First-principles data

MoAs2 (space group Cmc21, #36), (110) facet, 9.3 Å thick by WC -> calculated band gap 0.00 eV [experimental value: bulk MoAs2 (C2/m): band gap = 0 eV (a metal, no gap)]
triclinic TlSbS2, (100) facet, 8.6 Å thick by HSE06 -> calculated band gap 1.90 eV [experimental value: bulk TlSbS2 (P-1): band gap = 1.67 eV (direct)]
Ti2NbGe2 (space group P4/mbm, #127) by LDA -> calculated band gap 0.00 eV
FeCo5Pd2 (space group P3m1, #156), (11-20) facet, 5.1 Å thick by HSE06 -> calculated band gap 0.00 eV
Ba2Y2Bi2S (space group I4/mmm, #139), (100) facet, 5.2 Å thick by HSE06 -> calculated band gap 0.00 eV
BiFeO3 (space group R-3c, #167) by MS-PBEl -> calculated band gap 0.00 eV
SrHN (space group I4mm, #107), (110) facet, 15.9 Å thick by rev-vdW-DF2 -> calculated band gap 0.76 eV
Sb6S3Se2Te4 (space group Cm, #8), 2D sheet, 1 monolayer by rVV10 -> calculated band gap 0.61 eV
YbAgBi (space group P63mc, #186), (11-20) facet, 9.6 Å thick by PBEsol -> calculated band gap 0.00 eV
Ti2GaN (space group P63/mmc) by r²SCAN -> calculated band gap 0.00 eV
Nb2S (space group C2/m, #12) by HSE06 -> calculated band gap 0.00 eV
CdSiSb2, (110) film, about 9 Å thick (on the ordered crystal's own axes), with Bi for the outermost Sb by HSE06 -> calculated band gap 0.61 eV
TiPSe (space group Immm, #71), (001) facet, 12.0 Å thick by HSE06 -> calculated band gap 0.00 eV
BaTa2Se2S4 (space group Cm, #8) by HSE06 -> calculated band gap 1.74 eV
V2Ni3 (space group Cmcm, #63), (001) facet, 8.2 Å thick by r²SCAN -> calculated band gap 0.00 eV
TaIr2Ga (space group I4/mmm, #139) by r²SCAN -> calculated band gap 0.00 eV
FeSb2O6 (space group P42/mnm) by N12 -> calculated band gap 0.00 eV
CaSn2O3 (space group Pnma), sheet, 1 layer by LDA -> calculated band gap 2.12 eV
AgCu2PSe4 (space group I-42m, #121), (100) facet, 14.3 Å thick by HSE06 -> calculated band gap 1.77 eV
Bi2Sb2Ga2Te9 (space group C2/m, #12), 2D sheet, layer count 2 by HSE06 -> calculated band gap 0.49 eV
AgCuZn2 (space group I-4m2, #119), (100) facet, 3.7 Å thick by r2SCAN+SOC -> calculated band gap 0.00 eV
Cs3Cl2Br (space group P-3m1, #164), (10-10) facet, 8.6 Å thick by HSE06@PBE -> calculated band gap 4.61 eV
Ba2LaRuO6 (space group Fm-3m) by HISS (remark: not the ground state) -> calculated band gap 3.23 eV
Sc2Mn3Zn4 (space group Fmmm, #69) by HISS -> calculated band gap 0.00 eV